compound; space group; functional; remark; ω_max(Γ) [1/cm]
Zn₅CdCuSe₇; R3m, #160; PET-OMat-S (machine-learned potential); without LO-TO splitting; 229
ScCuTe₂; I-42d, #122; DFT-PBEsol; without LO-TO splitting; 237